DFT results

IrNiGe<sub>2</sub> [Pmn2<sub>1</sub>, no. 31], ε<sub>biax</sub> = +2% in the (001) plane / DFT-PBE / DOS near E<sub>F</sub> (about ±0.2 eV): 0.237 states/eV per atom / strain-induced change in total energy: 8.628 meV/atom / average in-plane stress (σ<sub>xx</sub> + σ<sub>yy</sub>)/2 (tensile > 0): 4.531 GPa
Pd<sub>3</sub>Ni<sub>3</sub>Si<sub>2</sub> [Pmmm, no. 47] / BLYP (remark: doubtful) / DOS near E<sub>F</sub> (about ±0.2 eV): 0.387 states/eV per atom
PtPd<sub>2</sub>NiSi<sub>4</sub> [Pm, no. 6], +1.5% biaxial strain in (001), no Poisson relaxation / DFT-PBEsol / DOS near E<sub>F</sub> (about ±0.2 eV): 0.294 states/eV per atom / strain-induced change in total energy: 7.522 meV/atom / average in-plane stress (σ<sub>xx</sub> + σ<sub>yy</sub>)/2 (tensile > 0): 5.587 GPa
HfTiB<sub>2</sub> [P2<sub>1</sub>/m, no. 11], +1% biaxial strain in (001), no Poisson relaxation / DFT-PBEsol / DOS near E<sub>F</sub> (about ±0.2 eV): 0.523 states/eV per atom
ZrV<sub>3</sub>C<sub>4</sub> [R-3m, no. 166] / DFT (r2SCAN) / DOS near E<sub>F</sub> (about ±0.2 eV): 0.484 states/eV per atom
PdNiGe<sub>2</sub> [Pmn2<sub>1</sub>, no. 31] / DFT (r2SCAN) / DOS near E<sub>F</sub> (about ±0.2 eV): 0.276 states/eV per atom
rock salt hafnium nitride / PW91 / DOS near E<sub>F</sub> (about ±0.2 eV): 0.311 states/eV per atom / average electron speed at the Fermi level: 10.69 10⁵ m/s
Ag<sub>3</sub>Cu<sub>3</sub>Sn<sub>2</sub> [Pm, no. 6] / revPBE / DOS near E<sub>F</sub> (about ±0.2 eV): 0.230 states/eV per atom
Fe<sub>2</sub>SeTe [P-6m2, no. 187], uniaxial [1-100] strain of +3% / DFT (r2SCAN) / DOS near E<sub>F</sub> (about ±0.2 eV): 0.796 states/eV per atom / spin polarization near the Fermi level: -44.47 % / highest spin magnetic moment among all atomic sites: 2.464 Bohr magnetons
B2 ZrRu / DFT (LDA) / DOS near E<sub>F</sub> (about ±0.2 eV): 0.312 states/eV per atom / average electron speed at the Fermi level: 7.099 10⁵ m/s
FeCoB2 [P21/m], -1% biaxial strain in the (100) plane / DFT-PBEsol / DOS near E<sub>F</sub> (about ±0.2 eV): 0.653 states/eV per atom / spin polarization near the Fermi level: -68.26 % / highest spin magnetic moment among all atomic sites: 0.971 Bohr magnetons / strain-induced change in total energy: 2.410 meV/atom / average in-plane stress (σ<sub>xx</sub> + σ<sub>yy</sub>)/2 (tensile > 0): -5.178 GPa
L12 MnNi3 [Pm-3m], -2.25% biaxial strain in the (001) plane / DFT-PBE / DOS near E<sub>F</sub> (about ±0.2 eV): 1.003 states/eV per atom / average electron speed at the Fermi level: 2.625 10⁵ m/s / spin polarization near the Fermi level: 1.21 % / highest spin magnetic moment among all atomic sites: 3.120 Bohr magnetons / strain-induced change in total energy: 9.686 meV/atom / average in-plane stress (σ<sub>xx</sub> + σ<sub>yy</sub>)/2 (tensile > 0): -6.153 GPa; vs lab value: unstrained MnNi3 (Cu3Au type, ordered, Pm-3m): ordered moment 3.18 μB (for Mn, 298 K, neutron diffraction)
MnIr2Au [Pmm2] / DFT (r2SCAN) (remark: not the ground state) / DOS near E<sub>F</sub> (about ±0.2 eV): 0.834 states/eV per atom / average electron speed at the Fermi level: 3.072 10⁵ m/s / spin polarization near the Fermi level: 2.73 % / highest spin magnetic moment among all atomic sites: 3.894 Bohr magnetons
HfWNi2 [Pmmm] / LAK / DOS near E<sub>F</sub> (about ±0.2 eV): 0.913 states/eV per atom / average electron speed at the Fermi level: 3.639 10⁵ m/s
MgHgTe<sub>2</sub> [P4/mmm, no. 123] / DFT-PBEsol / DOS near E<sub>F</sub> (about ±0.2 eV): 0.348 states/eV per atom / shear modulus (VRH average): 23.18 GPa / VRH Young's modulus: 60.98 GPa / elastic modulus C<sub>11</sub>: 89.19 GPa / elastic modulus C<sub>12</sub>: 46.21 GPa / elastic modulus C<sub>13</sub>: 32.37 GPa
Cu3Au-type TaIr<sub>3</sub>, ε<sub>biax</sub> = +0.75% in the (001) plane / SCAN / DOS near E<sub>F</sub> (about ±0.2 eV): 0.306 states/eV per atom / average electron speed at the Fermi level: 6.798 10⁵ m/s / strain-induced change in total energy: 3.587 meV/atom / average in-plane stress (σ<sub>xx</sub> + σ<sub>yy</sub>)/2 (tensile > 0): 5.044 GPa
ZrTi<sub>4</sub>N<sub>5</sub> [I4/mmm, no. 139] / DFT (r2SCAN) / DOS near E<sub>F</sub> (about ±0.2 eV): 0.390 states/eV per atom
AlPAs<sub>2</sub> [P-3m1, no. 164] / DFT-PBEsol / DOS near E<sub>F</sub> (about ±0.2 eV): 0.235 states/eV per atom
Mn<sub>2</sub>FeSSe<sub>2</sub> [P3m1, no. 156] / DFT (LDA) / DOS near E<sub>F</sub> (about ±0.2 eV): 0.844 states/eV per atom / spin polarization near the Fermi level: -17.12 % / highest spin magnetic moment among all atomic sites: 3.559 Bohr magnetons
zinc blende iron mononitride, ε<sub>biax</sub> = +2.4% in the (001) plane / DFT-PBEsol / DOS near E<sub>F</sub> (about ±0.2 eV): 0.682 states/eV per atom / average electron speed at the Fermi level: 3.480 10⁵ m/s / strain-induced change in total energy: 8.134 meV/atom / average in-plane stress (σ<sub>xx</sub> + σ<sub>yy</sub>)/2 (tensile > 0): 6.279 GPa
MnFeNi2 [Pmmm], +2.4% biaxial strain in the (001) plane / WC (remark: not the ground state) / DOS near E<sub>F</sub> (about ±0.2 eV): 1.295 states/eV per atom / average electron speed at the Fermi level: 2.249 10⁵ m/s / spin polarization near the Fermi level: 38.97 % / highest spin magnetic moment among all atomic sites: 2.313 Bohr magnetons
Li<sub>6</sub>CSe [P-6m2, no. 187] / DFT-PBE / DOS near E<sub>F</sub> (about ±0.2 eV): 0.103 states/eV per atom
Cd2ZnN2 [I4/mmm] / r2SCAN+rVV10 / DOS near E<sub>F</sub> (about ±0.2 eV): 0.080 states/eV per atom
corundum-type titanium(III) oxide / DFT-PBEsol (remark: doubtful) / DOS near E<sub>F</sub> (about ±0.2 eV): 0.425 states/eV per atom